When BaMnS2 in P4/nmm is calculated with r2SCAN+rVV10, the computed minimum vertical gap between the valence and conduction bands is 1.28 eV.

We ran r2SCAN on TlSbB2O6 in Cc and found that its computed minimum vertical gap between the valence and conduction bands is 3.80 eV.

When CoFeF6 in P2/c is calculated with r2SCAN+U, the computed minimum vertical gap between the valence and conduction bands is 2.52 eV.

When NaLu2NbO6 in Pnnm is calculated with r2SCAN, the computed minimum vertical gap between the valence and conduction bands is 3.71 eV.

When BaCu2In2Se5 in P222_1 is calculated with HSEsol, the computed minimum vertical gap between the valence and conduction bands is 1.25 eV, the calculated density is 5.88 g/cm^3 and the energy above the convex hull of competing phases is 43 meV atom⁻¹.

We ran r2SCAN+rVV10 on NaVWO6 in Cm and found that its computed minimum vertical gap between the valence and conduction bands is 3.26 eV.

When Lu5Ag3F18 in P-6 is calculated with HSE06, the computed minimum vertical gap between the valence and conduction bands is 4.96 eV, the calculated density is 7.64 g/cm^3 and the energy above the convex hull of competing phases is 26 meV atom⁻¹.

We ran HSE06 on ThGeS3 in Pnma and found that its computed minimum vertical gap between the valence and conduction bands is 2.35 eV.

When PbAuF8 in P1 is calculated with r2SCAN, the computed minimum vertical gap between the valence and conduction bands is 1.37 eV.

We ran r2SCAN+rVV10 on RbVCl3 in P6_3/mmc and found that its computed minimum vertical gap between the valence and conduction bands is 2.63 eV.

We ran r2SCAN on K8Cu3O8 in P-1 and found that its computed minimum vertical gap between the valence and conduction bands is 0.49 eV.

When Pb2CuF6 in Cmce is calculated with r2SCAN, the computed minimum vertical gap between the valence and conduction bands is 1.45 eV.